DFT results

crystal	space group	system	theory	remark	result
Ba3(BO3)As	P63/mmc	Ba vacancy, site 4f at 1/3 2/3 0.6	r²SCAN with HSE06 band edges	further charges may be stable	zero-phonon line (ZPL) for electron capture at q = -1 1.68 eV; relaxation energy E_rel (electron capture, initial charge -1) 0.31 eV; average phonon energy ⟨ħω⟩ for electron trapping at a defect of charge -1 33 meV; S (Huang–Rhys, lower bound) for e⁻ capture at q = -1 9.4; classical activation energy for non-radiative electron capture by a centre of charge -1 1.49 eV; free-to-bound emission peak (radiative electron capture, initial q = -1) 1.37 eV
(101)-oriented AgMg₂GaS₄ surface	I4̄2m, No. 121	outermost layer half a plane of Ag, subsurface S, from the bulk band edges	DFT (r2SCAN)	-	ionization energy 6.14 eV
orthorhombic calcium zirconium oxide	Pnma, No. 62	zirconium-on-calcium antisite	r²SCAN with HSE06 band edges	further charges may be stable	unpaired electron number in the q = +2 state 0.00; unpaired electron number in the q = +1 state 1; unpaired electron number in the q = 0 state 0.00
(100)-oriented Wadsley–Roth Nb₉VO₂₅ surface	-	outermost layer half a plane of O, subsurface NbO₂	DFT (r2SCAN)	-	filled surface-state position with respect to the VB maximum 0.12 eV; average surface stress (f_xx + f_yy)/2 (positive in tension) 2.6 N/m
(Al₀.₈₇₅As₀.₁₂₅)₂O₃	R3̄c, No. 167	random solid solution	DFT (r2SCAN)	-	ΔH_f -2.92 eV per atom
Cs₂Sn(NH₂)₆	P3̄, No. 147	barium at the cesium position	hybrid DFT (HSE06)	-	(+/-) CTL above the VBM 3.85 eV; (+/-) CTL below the CBM 0.39 eV
Ba2LaTaO6	P21/c	(010) surface, ending in O over O and Ba2LaTaO2	DFT (r2SCAN)	-	filled surface-state position with respect to the VB maximum 0.20 eV; average surface stress (f_xx + f_yy)/2 (positive in tension) 1.2 N/m
Zn₂Si₂SbAs₃	C2, No. 5	zinc vacancy	r²SCAN with HSE06 band edges	-	unpaired electron number in the q = -1 state 1; unpaired electron number in the q = -2 state 0.00